First-principles data

tetragonal Ir1 Ti2 in #139 by PBEsol -> Debye temperature from elastic constants 421.1 K